| formula | case | method | remark | calculated energy gap Eg of the thin slab with its surface states prior to the reaction [eV] | slab HOMO energy vs. vacuum before the reaction step [eV] | position of the slab's lowest empty level prior to reaction, with the vacuum level set to zero [eV] | calculated thin-slab band gap including surface states with the products adsorbed [eV] |
|---|---|---|---|---|---|---|---|
| bare Ge(111), with adatoms and rest atoms (2×2) | etch step ClF3(g) → ClF (near the surface, with no covalent bond to it) + 2 F (each on 1 Ge) (ClF3 breaking its Cl-F bond), simulation cell of 1.66 nm² | HSE06-D3(BJ)//r2SCAN+rVV10 | its k-points omit Γ, so the gap may be too wide | 0.86 | -4.87 | -4.01 | 0.81 |